Crystal, Case, Theory, "d_min(C–Ru), adsorbate C to surface Ru [Å]", max. C-C bond length (adsorbate) [Å]
CCHC(CC)CHCHCC adsorbed on Ru(0001) precovered with 7.9 O per nm², 1.02 nm² cell, rev-vdW-DF2, 1.94, 1.48